Simulation summary

Q: What does PBEsol give for Be₂Si₂P₃Sb (#5)?
A: The bulk modulus is 87 GPa.

Q: What does SevenNet-0 (machine-learned potential) give for BaCa₄O₅ (#12)?
A: The bulk modulus is 85 GPa.

Q: What does PET-OMat-S (machine-learned potential) give for TaNiP (#187)?
A: The bulk modulus is 236 GPa.

Q: What does rVV10 give for In3Ga3S3Te2Se (P31m)?
A: The bulk modulus is 28 GPa.

Q: What does PBEsol give for Zr₃CN₂ (#71)?
A: The bulk modulus is 258 GPa.

Q: What does PBEsol give for Ta₄Mo₃ (#191)?
A: The bulk modulus is 232 GPa.

Task: estimate the PET-OMAD-S+D3(BJ) (machine-learned potential) result for Ag4TiTe4 (I-42m).
Answer: bulk modulus 55 GPa

Q: What does PET-OMAD-S (machine-learned potential) give for B₇NP₆ (#119)?
A: The bulk modulus is 176 GPa.